Simulation summary

| Compound | Space group | System | Functional | Remark | VBM depth below vacuum [eV] |
|---|---|---|---|---|---|
| IrAsTe (001) surface | P21/c | thickness t = 15.5 Å | r²SCAN | - | 5.0 |
| MgBrAt | C2/m | sheet, 1 layer | r²SCAN+D4+SOC | - | 5.4 |
| Ge6TeSe5 (010) surface | Cm | thickness t = 11.9 Å | rev-vdW-DF2 | - | 5.1 |
| Li2SrAsH | Cmcm | (100) surface, 8.4 Å film | r²SCAN | - | 3.9 |
| AuAlS2 (101) surface | P42/m | thickness t = 16.7 Å | mTASK | - | 6.5 |
| NaAgF2 (100) surface | C2/m | thickness t = 8.2 Å | HSE | - | 6.8 |
| LiSbS (100) surface | P21/m | thickness t = 8.8 Å | TASK | - | 4.6 |
| RbCrVCl6 (11-20) surface | P312 | thickness t = 9.3 Å | GGA-PBEsol | - | 4.9 |
| KRhTe2 (11-20) surface | R3m | thickness t = 6.1 Å | r²SCAN | - | 3.5 |
| Mg2ZrO4 | C2/m | (010) surface, 5.0 Å film | MVS | - | 4.0 |
| InSiTe3 | P-31m | two-dimensional structure, layer count 1 | HSE06+D3 | - | 5.7 |
| Ba2HgO2Br2 (010) surface | C2/m | thickness t = 8.5 Å | HSE | - | 6.1 |
| MgHN (110) surface | Ama2 | thickness t = 8.8 Å | WC | - | 4.6 |
| BSi2As (110) surface | I-42d | thickness t = 3.6 Å | TASK | - | 4.9 |
| GeHfO3 (11-20) surface | R3m | thickness t = 5.8 Å | HSE | - | 6.8 |
| Rb2NaP (10-10) surface | P63/mmc | thickness t = 4.6 Å | GGA-PBEsol | - | 1.8 |
| Rb2KOCl (100) surface | Cmcm | thickness t = 8.2 Å | HSE | - | 2.4 |
| LaCuO3 (010) surface | Pbcm | thickness t = 19.0 Å | WC | - | 4.6 |
| orthorhombic KCNS (010) surface | - | thickness t = 13.1 Å | GGA-PBEsol | - | 6.0 |
| ZrSn2SSe5 | Cm | two-dimensional structure, layer count 1 | LDA | doubtful | 6.1 |
| Sc2O2ClBr | Pmm2 | two-dimensional structure, thickness of 3 layers | N12 | doubtful | 7.4 |
| NaGaAs | C2/m | (001) surface, 21.3 Å film | r²SCAN | - | 2.9 |
| GaAl4PAs4 (100) surface | Imm2 | thickness t = 4.0 Å | GGA-PBEsol | - | 5.7 |
| YSbS3 | P21/m | (010) surface, 12.2 Å film | GGA-PBEsol | - | 5.0 |